Simulation summary

According to HSE06, Zr on Si's site next to Zr on Si's site in α-quartz SiO2 (P3221) (charge -1, spin 1/2, about C1 symmetry, nucleus: Zr with 4 O at 1.93 to 1.97 Å, part of the defect, 3.06 Å from the atom with the most spin) (remark: hardly checked against measurements for such a metal; a lower, rearranged state exists; much of the isotropic part may be the PAW potential's error; the isotropic part is numerically unsure by about 3 MHz; the orbital term is left out, and may be large; the isotropic part lacks core polarization) has a smallest-magnitude principal value of the ⁹¹Zr hyperfine tensor of -65.6 MHz, an A(⁹¹Zr) principal value (middle in magnitude) of -75.8 MHz and a ⁹¹Zr principal hyperfine coupling constant of largest magnitude of -116 MHz.